Calculated properties

Q: What does PBE give for NaYZr2O6 in Amm2?
A: The lowest optical phonon frequency at Γ (imaginary shown as negative) is -82.60 cm^-1.

Q: What does PBE give for the cadmium mercury sulfide Cd2HgS3 in Imm2 ((001) biaxial strain, ε = -2.25%)?
A: The lowest optical phonon frequency at Γ (imaginary shown as negative) is 25.60 cm^-1.

Q: What does MACE-MPA-0 (machine-learned potential) give for ordered Mg0.5Hg0.5Se in P3m1?
A: The lowest optical phonon frequency at Γ (imaginary shown as negative) is 40.74 cm^-1.

Q: What does PET-OMAD-S (machine-learned potential) give for ZrCoBi in F-43m (+1.5% uniaxial strain along [110], other dimensions held)?
A: The lowest optical phonon frequency at Γ (imaginary shown as negative) is 170.8 cm^-1.

Task: estimate the PET-OMat-S (machine-learned potential) result for ordered Si0.5Ge0.5 in P-3m1 ((0001) biaxial strain, ε = +2.4%).
Answer: lowest optical phonon frequency at Γ (imaginary shown as negative) 56.44 cm^-1

Task: estimate the rigid-ion Morse (force field) result for ordered Sn0.5Si0.5O2 in P-3m1.
Answer: lowest optical phonon frequency at Γ (imaginary shown as negative) -217.6 cm^-1

Task: estimate the PET-OMat-S (machine-learned potential) result for the barium telluride BaTe3 in P-421m ([100] axis strained by +2.4%, remaining dimensions unchanged).
Answer: lowest optical phonon frequency at Γ (imaginary shown as negative) 15.10 cm^-1

Q: What does Tersoff (force field) give for ordered Ge0.75Si0.25 in P3m1 ((0001) biaxial strain, ε = +1.5%)?
A: The lowest optical phonon frequency at Γ (imaginary shown as negative) is 72.17 cm^-1.

Q: What does LDA give for hcp Zn in P63/mmc (+2.25% biaxial strain in the (11-20) plane)?
A: The lowest optical phonon frequency at Γ (imaginary shown as negative) is 70.33 cm^-1.

Task: estimate the PBEsol result for Pb2CuO2Br in R-3m.
Answer: lowest optical phonon frequency at Γ (imaginary shown as negative) 29.26 cm^-1

Q: What does PET-OMat-S (machine-learned potential) give for the hafnium iron palladium silicide HfFePdSi2 in I-4m2?
A: The lowest optical phonon frequency at Γ (imaginary shown as negative) is 101.3 cm^-1.

Task: estimate the SevenNet-l3i5 (machine-learned potential) result for the lithium indium oxide LiInO2 in P4/mmm.
Answer: lowest optical phonon frequency at Γ (imaginary shown as negative) -348.5 cm^-1

Q: What does PBEsol give for YSc4InN6 in Cm (+2.4% shear strain between [010] and [001])?
A: The lowest optical phonon frequency at Γ (imaginary shown as negative) is 117.8 cm^-1.

Q: What does revPBE+D3(BJ) give for wurtzite InSb (under biaxial strain of +1% in the (11-20) plane, other dimensions fixed)?
A: The lowest optical phonon frequency at Γ (imaginary shown as negative) is 23.89 cm^-1.

Task: estimate the MACE-MPA-0 (machine-learned potential) result for the platinum sulfide PtS in P42/mmc ((100) biaxial strain, ε = -3%).
Answer: lowest optical phonon frequency at Γ (imaginary shown as negative) 91.71 cm^-1

Q: What does PBEsol give for HfZrO4 in Pban?
A: The lowest optical phonon frequency at Γ (imaginary shown as negative) is 94.53 cm^-1, the mean high-frequency relative permittivity is 5.368 and the static refractive index n(0) averaged over directions is 2.317.

Task: estimate the PBE result for the scandium copper telluride ScCuTe2 in P3m1 (-2% uniaxial deformation along [11-20]).
Answer: lowest optical phonon frequency at Γ (imaginary shown as negative) 64.87 cm^-1

Q: What does PBE give for B2 CoGa ((110) biaxial strain, ε = +3%)?
A: The lowest optical phonon frequency at Γ (imaginary shown as negative) is 176.7 cm^-1.

Q: What does PET-OMat-S (machine-learned potential) give for the La-Cu-In compound LaCu2In in Fm-3m ([111] axis strained by -4.5%, remaining dimensions unchanged)?
A: The lowest optical phonon frequency at Γ (imaginary shown as negative) is 80.50 cm^-1.

Task: estimate the r2SCAN result for Cd5S2SeTe2 in R3m.
Answer: lowest optical phonon frequency at Γ (imaginary shown as negative) 21.00 cm^-1

Q: What does revPBE+D3 give for zincblende GaN in F-43m (+0.8% uniaxial deformation along [001])?
A: The lowest optical phonon frequency at Γ (imaginary shown as negative) is 572.6 cm^-1.

Task: estimate the PBE result for SiC in Imm2.
Answer: lowest optical phonon frequency at Γ (imaginary shown as negative) 194.7 cm^-1

Task: estimate the RPBE result for MgZnSe2 in R3m.
Answer: lowest optical phonon frequency at Γ (imaginary shown as negative) 61.95 cm^-1

Task: estimate the LDA result for C in R-3m ((0001) biaxial strain, ε = -1%).
Answer: lowest optical phonon frequency at Γ (imaginary shown as negative) 13.09 cm^-1

Task: estimate the PBE result for the Ni-Cu-Al compound NiCuAl2 in P4/mmm ((001) biaxial strain, ε = +1%).
Answer: lowest optical phonon frequency at Γ (imaginary shown as negative) 143.6 cm^-1

Task: estimate the r2SCAN result for the tungsten oxide WO3 in Pm-3m ((110) biaxial strain, ε = +1.6%).
Answer: lowest optical phonon frequency at Γ (imaginary shown as negative) -351.6 cm^-1

Q: What does CHGNet 0.3.0 (machine-learned potential) give for the lead titanium oxide PbTiO3 in Amm2 (keeping the PbZrO3 lattice)?
A: The lowest optical phonon frequency at Γ (imaginary shown as negative) is -232.9 cm^-1.

Task: estimate the PET-OMat-S (machine-learned potential) result for NbSiC2 in P3m1.
Answer: lowest optical phonon frequency at Γ (imaginary shown as negative) 64.40 cm^-1

Q: What does PET-OMat-S (machine-learned potential) give for InGaAlSb3 in Imm2 (+2% biaxial strain in the (100) plane)?
A: The lowest optical phonon frequency at Γ (imaginary shown as negative) is 44.04 cm^-1.

Q: What does rVV10 give for 2H-WS2 in P63/mmc ((0001) biaxial strain, ε = +3%)?
A: The lowest optical phonon frequency at Γ (imaginary shown as negative) is 22.99 cm^-1.

Q: What does EAM (force field) give for hcp Al?
A: The lowest optical phonon frequency at Γ (imaginary shown as negative) is 101.9 cm^-1.

Q: What does PBE give for an isolated sheet of indium iodide InI3?
A: The lowest optical phonon frequency at Γ (imaginary shown as negative) is 35.08 cm^-1.